| formula | case | functional | remark | ¹⁷O quadrupolar coupling constant C_Q [MHz] | ηQ |
|---|---|---|---|---|---|
| low-density a-InGaZnO₄ model with ρ = 5.53 g·cm⁻³ | O atom (bonded to 1 In, 1 Ga and 1 Zn; 2.42 Å from the defect) at an O vacancy holding two H (charge 0; as two H on metals; the missing O was bonded to 1 In and 2 Ga; nearest metals Ga at 1.6 Å, In at 2.2 Å, Ga at 2.5 Å, Zn at 2.9 Å and Ga at 3.6 Å) | DFT (r2SCAN) | such values missed their lab check; a learned potential made the glass | 5.25 | 0.71 |